* NaFeNbSe3 (P2_1/m): r²SCAN distance between the nearest iron and selenium atoms 2.40 Å, distance between the nearest niobium and selenium atoms 2.59 Å, distance between the nearest sodium and selenium atoms 2.95 Å
* MgTi4SnC2 (P-6m2): r²SCAN distance between the nearest titanium and carbon atoms 2.12 Å, distance between the nearest titanium and tin atoms 2.96 Å, shortest Mg–Mg distance 3.13 Å
* Ni2Pd2Pt (Immm): r²SCAN distance between the nearest nickel and platinum atoms 2.62 Å, distance between the nearest nickel and palladium atoms 2.63 Å
* AuSb3Se3 (P21/m): r2SCAN+rVV10 distance between the nearest antimony and selenium atoms 2.61 Å, distance between the nearest gold and antimony atoms 2.77 Å
* AgPI3 (P-1): r2SCAN+rVV10 shortest P–P distance 2.25 Å, distance between the nearest phosphorus and iodine atoms 2.46 Å, distance between the nearest silver and iodine atoms 2.81 Å
* CrV2Te3Se (Cm): r²SCAN distance between the nearest vanadium and selenium atoms 2.62 Å, distance between the nearest chromium and selenium atoms 2.67 Å, distance between the nearest chromium and tellurium atoms 2.70 Å, distance between the nearest vanadium and tellurium atoms 2.73 Å
* K3(B12H12)Cl (R-3m): r²SCAN distance between the nearest boron and hydrogen atoms 1.19 Å, distance between the nearest potassium and hydrogen atoms 2.85 Å, distance between the nearest hydrogen and chlorine atoms 3.13 Å
* Li3BiZn2O6 (C2/m): r²SCAN distance between the nearest bismuth and oxygen atoms 2.10 Å, distance between the nearest zinc and oxygen atoms 2.12 Å, distance between the nearest lithium and oxygen atoms 2.14 Å
* NbVIr2 (P4/mmm): r²SCAN distance between the nearest vanadium and iridium atoms 2.61 Å, shortest Nb–Nb distance 2.83 Å
* Cu2Ag7 (C2/m): r²SCAN shortest Cu–Cu distance 2.47 Å, distance between the nearest copper and silver atoms 2.67 Å, shortest Ag–Ag distance 2.88 Å
* Sc4Zr2Ge3C3 (C2/c): r²SCAN distance between the nearest zirconium and carbon atoms 2.24 Å, distance between the nearest scandium and carbon atoms 2.29 Å, shortest Ge–Ge distance 2.80 Å
* TlMnIn4S8 (R3m): r²SCAN distance between the nearest manganese and sulfur atoms 2.49 Å, distance between the nearest indium and sulfur atoms 2.55 Å, distance between the nearest thallium and sulfur atoms 2.63 Å
* Y3Ni3Ga8 (Cm): r²SCAN distance between the nearest nickel and gallium atoms 2.31 Å, shortest Ga–Ga distance 2.58 Å, distance between the nearest yttrium and gallium atoms 2.98 Å, distance between the nearest yttrium and nickel atoms 3.00 Å
* MgFePt6 (P4/mmm): r²SCAN distance between the nearest iron and platinum atoms 2.73 Å, shortest Pt–Pt distance 2.73 Å, distance between the nearest magnesium and platinum atoms 2.77 Å
* Ti4NiZn (P4/mmm): r²SCAN distance between the nearest titanium and nickel atoms 2.61 Å, distance between the nearest titanium and zinc atoms 2.75 Å
* VFe14Ga (Cmmm): r²SCAN shortest Fe–Fe distance 2.45 Å, distance between the nearest iron and gallium atoms 2.49 Å, distance between the nearest vanadium and iron atoms 2.49 Å
* Ba2MgMo4(P2O7)4 (P1): r2SCAN+U distance between the nearest phosphorus and oxygen atoms 1.48 Å, distance between the nearest magnesium and oxygen atoms 1.97 Å, distance between the nearest molybdenum and oxygen atoms 2.05 Å, distance between the nearest barium and oxygen atoms 2.67 Å
* C2H6MnO6 (P21/c): r2SCAN+U+rVV10 distance between the nearest hydrogen and oxygen atoms 0.98 Å, distance between the nearest hydrogen and carbon atoms 1.10 Å, distance between the nearest carbon and oxygen atoms 1.26 Å, distance between the nearest manganese and oxygen atoms 2.15 Å
* ordered K1.5Na0.5TlI3 (C2/m): r2SCAN+rVV10 distance between the nearest sodium and iodine atoms 3.30 Å, distance between the nearest potassium and iodine atoms 3.45 Å, distance between the nearest thallium and iodine atoms 3.47 Å
* Cs3UNp2Se6 (C2/m): r2SCAN+rVV10 distance between the nearest neptunium and selenium atoms 2.96 Å, distance between the nearest uranium and selenium atoms 2.97 Å, distance between the nearest cesium and selenium atoms 3.59 Å
* Mg2Cu2Zn (Immm): r²SCAN shortest Cu–Cu distance 2.41 Å, distance between the nearest copper and zinc atoms 2.42 Å, distance between the nearest magnesium and copper atoms 2.71 Å
* C4H12CoO9 (Cc): r2SCAN+U+rVV10 distance between the nearest hydrogen and oxygen atoms 0.97 Å, distance between the nearest hydrogen and carbon atoms 1.08 Å, distance between the nearest carbon and oxygen atoms 1.26 Å, distance between the nearest cobalt and oxygen atoms 2.06 Å
* Cs2TlInCl4 (P2/m): r2SCAN+rVV10 distance between the nearest indium and chlorine atoms 3.21 Å, distance between the nearest thallium and chlorine atoms 3.22 Å, distance between the nearest cesium and chlorine atoms 3.42 Å
* Th2Ni3ZnSi4 (P-4m2): r²SCAN distance between the nearest nickel and silicon atoms 2.33 Å, distance between the nearest zinc and silicon atoms 2.43 Å, distance between the nearest thorium and silicon atoms 3.10 Å